r²SCAN predicts that Ta5Nb5Ru2 in P2/m (1 + 1 superlattice) has an average bond length from Ta to its 8 closest atoms of 2.821 Å and an average bond length from Nb to its 8 closest atoms of 2.821 Å.